Q: What does r2SCAN+U give for the barium nickel chromium oxide BaNiCr₂O₈ [R3̄, no. 148]?
A: The Curie temp. is 6.0 K, the T_ord (mean field) is 12 K, the Weiss constant θ is 12 K, the magnon bandwidth is 4.5 meV, the spin-wave stiffness coefficient is 4.1 meV Å² and the exchange stiffness is 0.02 pJ/m.

Task: estimate the r²SCAN result for Hf3TiN2 [Amm2].
Answer: density of states at the Fermi energy including spin-orbit interaction 0.42 per eV per atom and E_coh (SOC) 6.74 eV/atom

Task: estimate the r²SCAN result for Tm₂Os₃Ga₁₀ intermetallic [P4/mbm, no. 127].
Answer: shortest Os–Ga bond length 2.61 Å, minimum Ga–Ga interatomic distance 2.62 Å and shortest Tm–Ga bond length 2.90 Å

Q: What does r²SCAN give for Hf₂Pt₉Sn intermetallic [P4/mmm, no. 123]?
A: The density of states at the Fermi energy including spin-orbit interaction is 0.17 per eV per atom.

Q: What does r2SCAN+rVV10 give for C₂₀H₆F₁₂O₁₂S₄ [P1̄, no. 2]?
A: The average Bader charge of C is 0.49 e, the average Bader charge of H is 0.10 e, the average Bader charge of O is -1.29 e, the average Bader charge of S is 3.27 e and the average Bader charge of F is -0.66 e.

Task: estimate the r²SCAN result for the magnesium palladium antimonide Mg₆PdSb₂ [P6̄2m, no. 189].
Answer: cell volume per atom 21.9 Å³ per atom

Task: estimate the r²SCAN result for Au₈Zn intermetallic [I4/mmm, no. 139].
Answer: reflectance at a wavelength of 450 nm 39 %, reflectance at a wavelength of 550 nm 72 %, reflectance at a wavelength of 633 nm 88 % and reflectance at a wavelength of 650 nm 89 %

Task: estimate the r²SCAN result for Er2CoSi2 [C2/m].
Answer: ρλ along the worst axis 94.6 ×10⁻¹⁶ Ω m² and transport spin polarization 17 %